DFT results

trigonal Al2Cr3TaC2 (P3m1) | AM05 | volume 11.7 Å³ per atom
hexagonal CuLa (P63/mmc) | SevenNet-l3i5 (machine-learned potential) (remark: doubtful: it relaxed to a cell whose proportions differ from the given one's by over 8%) | elastic constant C44 10.90 GPa | Poisson's ratio (Hill average) 0.380 | longitudinal speed of sound in a polycrystal 3.077 km/s | transverse speed of sound in a polycrystal 1.352 km/s | elastic Debye temperature 153.2 K